HSE06 hybrid DFT run on BaMn(PO4)F2 (P21/c), (001) surface, ending in O over O (out of BaPO), F, BaP (out of BaPO) and O, from the bulk band edges finished: electron affinity (EA) = 5.0 eV
r²SCAN+U run on phosphophyllite (Zn2Fe(PO4)2·4H2O), (10-1) facet, top layer H, then a half layer of H and H, from the bulk band edges finished: electron affinity (EA) = 2.6 eV
HSE06 hybrid DFT run on clinopyroxene ZnCaGe2O6, N_O center, 8f site, fractional coordinates 0.14, 0.03, 0.02 finished: (2+/3+) thermodynamic transition level above the valence band edge = 0.13 eV, (2+/3+) thermodynamic transition level below the conduction band edge = 4.37 eV, (−/0) thermodynamic transition level above the valence band edge = 1.71 eV, (−/0) thermodynamic transition level below the conduction band edge = 2.79 eV
r2SCAN meta-GGA run on VP2 (C2/m), (001) surface, ending in P over V finished: electron work function = 5.2 eV